Computed values

Task: estimate the rev-vdW-DF2 result for Ta(CO)2 adsorbed on the nitrogen-terminated (10-11) face of epsilon-phase TaN.
Answer: shortest bond from adsorbate Ta to surface N 1.99 Å, shortest bond from adsorbate Ta to surface Ta 2.77 Å, shortest bond from adsorbate C to surface Ta 2.20 Å, shortest bond from adsorbate O to surface Ta 2.05 Å, longest Ta-C bond length within the adsorbate 2.14 Å and longest C-O bond length within the adsorbate 1.35 Å